DFT results

monoclinic HfO2 in P21/c, Ti on Hf's site, charge -1, spin 1/2, about C1 symmetry, nucleus: O with 1 Ti at 2.03 Å and 2 Hf at 2.03 to 2.09 Å, 2.03 Å from the atom with the most spin
functional: HSE06
p-orbital spin population in the atom's PAW sphere: -0.002 electrons

α-quartz silicon(IV) oxide in No. 154, As(Si)-N(O), charge +1, spin 1/2, about C1 symmetry, nucleus: N with 1 As at 1.76 Å and 1 Si at 1.76 Å, part of the defect and with the most spin
functional: HSE06
p-orbital spin population in the atom's PAW sphere: 0.561 electrons